Simulation summary

[r2SCAN with semicore states] non-crystalline In-Ga oxide of metal composition In:Ga = 1:5, Ga atom (bonded to 4 O at 1.79 to 1.93 Å), quenched, defect-free, sample ID 4 (remark: such values missed their lab check; a learned potential made the glass; the sign means little, as η is near 1): quadrupole coupling C_Q of ⁷¹Ga = 21.3 MHz
[HSE06] Si+Ce co-substituted HfO2 with the tetragonal P42/nmc structure (cation-site fractions: 3.12% Si, 3.12% Ce), stress-free, Hf30SiCeO64 SQS supercell, one configuration (remark: the same calculation in r2SCAN+rVV10 missed its lab check; the tetragonal cell is distorted, and is tetragonal only on average): mean static permittivity (at fixed strain) = 26.0, lowest principal static permittivity (at fixed strain) = 18.6, middle principal static permittivity (at fixed strain) = 27.6, highest principal static permittivity (at fixed strain) = 31.9